Computed values

| crystal | space group | system | functional | result |
|---|---|---|---|---|
| NaCl2 | C2/m | - | DFT (PBEsol) | lowest optical phonon frequency at Γ (imaginary shown as negative) 49.96 cm^-1 |
| Zr4MgSiC2 | P-6m2 | - | hybrid DFT (HSE06) | computed E_gap 0.00 eV |
| HfScAu8Zn2 | P-1 | - | DFT (r2SCAN) | E_form -0.46 eV per atom |
| Ag2Ga2S3Te | C2 | +0.75% biaxial strain in the (010) plane | revPBE0 | lowest optical phonon frequency at Γ (imaginary shown as negative) 34.75 cm^-1 |
| WGa3 | Pmm2 | - | DFT (r2SCAN) | average volume per atom 15.4 Å3/atom |
| ZrAg2In | F-43m | - | DFT (PBEsol) | intrinsic resistivity at 300 K 30.0 μΩ-cm |
| TaNbRu | I4mm | - | DFT (r2SCAN) | lowest optical phonon frequency at Γ (imaginary shown as negative) 138.9 cm^-1 |
| PbSnSSe | R-3m | - | PET-MAD-S 1.6 (machine-learned potential) | compression modulus 51 GPa |